First-principles data

orthorhombic In5AlSb2As4 (Pmm2, orthorhombic) by SevenNet-l3i5 (machine-learned potential) => volume per atom 30.7 Å³/atom